First-principles data

Cu substituting for Mo at the coincidence interface of tetragonal MoSi2(110) with two sheets of graphene (one solute atom per 0.71 nm², matched at 4:13 surface cells, rotated by 13.9°, graphene strained by 2.1% and 1.8%) was studied in r2SCAN+rVV10 (remark: not checked against measurements; an idealized interface, with no sites tried inside the graphene), where its E_seg,FS (substitutional site in bulk MoSi₂, solute on the MoSi₂ fracture surface, negative if favourable) equals -3.12 eV.
Within r2SCAN meta-GGA, phosphorus substituted for molybdenum at the (103)[010] symmetrical tilt grain boundary in C11b-structured MoSi₂ (areal solute density 1/0.99 nm⁻²) (remark: not checked against measurements) is found to have a FS segregation energy of the solute from a substitutional site in bulk MoSi₂, minimum-energy site on either fracture surface (negative = bound) of -4.85 eV.